| Crystal | System | Theory | Remark | Activation barrier (from the adsorbed state) [eV] | Transition-state energy (relative to the separated reactants) [eV] | Reverse barrier (from the adsorbed products) [eV] | Overall barrier (largest rise from any state to a later one, desorption included) [eV] |
|---|---|---|---|---|---|---|---|
| α-cristobalite SiO2(101) with 4.9 F atoms per nm² | ligand transfer F* + AlCl3 → Cl* + AlFCl2, which hands Cl to a top Si atom (originally bonded to 3 O and 1 F), surface unit cell of 1.63 nm² | ωB97M-V//r²SCAN+rVV10 with a CCSD(T) cluster correction | r2SCAN+rVV10 missed its lab check on barriers; a higher saddle may lie on the way | 1.00 | 0.33 | 0.81 | 1.00 |